Simulation summary

Crystal; Symmetry; Case; Theory; Result; measured
FeRh3Bi12; R-3; (3-2-12) surface, no spin; DFT (LDA); surface formation energy 0.85 J/m^2; -
Sn₄As₂Se; Cmcm, #63; -; r²SCAN+rVV10; cell volume per atom 26.5 Å³ per atom; -
SnBeN₂; Pmc2₁, #26; -; r²SCAN+rVV10; heat of formation -0.52 eV per atom; -
NbIr₂Ba₃KO₁₂; R3m, #160; -; DFT-r2SCAN; "stabilisation energy of spiral magnetic order with respect to the lowest-energy collinear order 2.3 meV per magnetic atom; magnitude of the spin-spiral wave vector q 232 ° per nm; real-space periodicity of the spiral magnetic order 16 angstrom; angle away from parallel or antiparallel alignment for the spiral's nearest rotating spins 66 deg"; -
Mo5Ge3; I4/mcm; no spin; DFT-r2SCAN; heat of formation -0.10 eV per atom; -
HgBeO2; Immm; -; r²SCAN+rVV10; "density 7.19 g/cm³; energy above the convex hull of competing phases 204 meV/atom; cohesion energy 4.11 eV per atom"; -
Ge5RuO12; Cmmm; -; DFT-r2SCAN; net spin moment 0.00 μ_B/atom; -
HfZn3; Cmcm; -; DFT-r2SCAN; "density 9.91 g/cm³; energy above the convex hull of competing phases 5 meV/atom; cohesion energy 2.93 eV per atom; density of states at the Fermi level 0.34 per eV per atom"; -
Nb₃FeCo₂Te₆; P31m, #157; (101̄2) slab; r²SCAN+rVV10; surface formation energy 0.74 J/m^2; -
akimotoite (magnesium metasilicate); R3̄, #148; -; DFT-r2SCAN; heat of formation -2.96 eV per atom; formation enthalpy = -1486.6 kJ/mol (ilmenite, 298.15 K)
Ca₂SrBaSi₂; Pmn2₁, #31; -; DFT-r2SCAN; heat of formation -0.54 eV per atom; -
BiCuO2; R-3m; -; r²SCAN+rVV10; bulk modulus K 113 GPa; -
SbB₂CO₆; P1, #1; -; r²SCAN+rVV10; cell volume per atom 12.4 Å³ per atom; -
NiGeO₂; P1, #1; -; r²SCAN+U; density 5.40 g/cm³; -
AlCd₄PTe₄; I4̄, #82; -; r²SCAN+rVV10; net spin moment 0.00 μ_B/atom; -
CoPd3Zn4; Im-3m; no spin; DFT-r2SCAN; "density 9.98 g/cm³; cohesion energy 3.24 eV per atom; density of states at the Fermi level 0.262 per eV per atom"; -
NbFeAgLiO₅; C2, #5; element: Fe; PBEsol+U+V (U and V by linear response); largest atomic magnetic moment from PBEsol+U+V 3.66 μB; -
Mn5Co2Al; P4/mmm; (001) surface; DFT-r2SCAN; surface formation energy 1.73 J/m^2; -
molybdenum tetrafluoride (MoF₄); R3̄, #148; -; r²SCAN+U+rVV10; bulk modulus K 28 GPa; -
molybdenum disulfide (MoS₂); P6₃/mmc, #194; -; evGW0; computed band-gap energy 1.81 eV; -
scandium(III) selenide (Sc₂Se₃); Immm, #71; -; r²SCAN+rVV10; net spin moment 0.00 μ_B/atom; -
AlGaInMnTi₄; Pmmm, #47; j: 0.57, double counting: fixed, bands: pbesol, kelvin: 600; PBEsol+DMFT at 600 K with J = 0.57 eV and a fixed double counting; magnetic-ion contribution to the states at the poorer edge of the DMFT gap (0 if there is no gap or a wide band sets it) 0.00 %; -
Ga₃ScO₃; C2/m, #12; -; DFT-r2SCAN; "energy above the convex hull of competing phases 118 meV/atom; cohesion energy 5.03 eV per atom"; -
InSn2I5; I4/mcm; -; HSEsol; net spin moment 0.00 μ_B/atom; -